First-principles data

compound & case & method & Pt-F distance (bond that the reaction breaks) [Å] & Pt-F Mayer bond order (bond that the reaction breaks) & Si-Cl distance (bond that the reaction breaks) [Å] & Si-Cl Mayer bond order (bond that the reaction breaks) & Pt-Cl distance (bond that the reaction forms) [Å] & Pt-Cl Mayer bond order (bond that the reaction forms) \\
\hline
an intermediate of the gas-phase ligand exchange PtF6 + SiCl4 → PtClF5 + SiCl3F & triplet, whose only reacting bonds are the old Pt-F and the new Si-F & ωB97X-D3(BJ) & 2.13 & 0.23 & 3.46 & 0.06 & 6.55 & 0.00 \\